Simulation summary

InBN2 [P-4m2], Pb substituting for In, 1 in 8
functional: PBE
highest spin moment of any atom: 0.129 μ_B

beta-gallium(III) oxide [C2/m, no. 12], (100) face, 12.1 Å thick film
functional: rSCAN
remark: doubtful: it includes the strain energy of another functional's geometry
surface energy σ: 0.76 J m-2

ordered SnAs0.75P0.25 [Pm-3m, no. 221]
functional: PBE
formation energy: -0.04 eV atom⁻¹

ZrN [P63/mmc], (10-10) surface, 8.2 Å film
functional: WC
remark: doubtful: it includes the strain energy of another functional's geometry
surface energy σ: 1.74 J m-2

open-framework silicon (Si24), neutral v_Si center (site 1 of 3), vs. pure elements, 36 atoms/cell
functional: r2SCAN
remark: doubtful: it includes the strain energy of another functional's geometry
formation energy E_f: 3.91 eV

NbWS4 [P-6m2, no. 187], neutral W_i center, simulation box of 24 atoms
functional: GFN1-xTB (tight binding)
remark: doubtful: the average over energy may be far from the value at the Fermi level itself, and can even change the other way
density of states within about 0.4 eV of the Fermi energy: 0.430 states/eV per atom

trirutile-type magnesium tantalate, (001) face, 18.4 Å thick film
functional: HSE06@PBE
E_vac − E_VBM: 8.74 eV

delafossite AgInO2 [R-3m], Zn substituting for Ag, 1 in 7
functional: PET-MAD-S 1.6 (machine-learned potential)
substitutional energy: -0.74 eV

ordered Ga0.6Al0.4As0.2Sb0.8 [Cm, no. 8], (010) face, 4.3 Å thick film
functional: rev-vdW-DF2
CBM depth below vacuum: 3.77 eV

Ta2WMo [Immm], (010) surface, 9.2 Å film
functional: PBEsol
density of states within about 0.2 eV of the Fermi energy: 0.765 states/eV per atom

Ca4In2N [I41/amd, no. 141], Se_N center, 1 out of 4
functional: r2SCAN
substitutional energy: -0.62 eV

ordered In0.5Ga0.5P0.5As0.5 [R3m, no. 160], (11-20) face, 10.3 Å thick film
functional: PBE+D4
remark: doubtful: it includes the strain energy of another functional's geometry
surface energy σ: 0.73 J m-2

3C-silicon carbide, (110) face, H-terminated 4.6 Å slab
functional: PBE+D3(BJ)
E_vac − E_VBM: 5.24 eV

Li5Mg [P-62m, no. 189]
functional: r2SCAN
density of states within about 0.4 eV of the Fermi energy: 0.410 states/eV per atom

Co3Ga [P63/mmc, no. 194], (0001) face, 4.0 Å thick film
functional: PBEsol
vacuum work function: 4.87 eV

ordered W0.5Mo0.5N [P3m1, no. 156], neutral v_Mo center (site 1 of 2), vs. pure elements, 32 atoms/cell
functional: PET-OMat-S (machine-learned potential)
formation energy E_f: 0.11 eV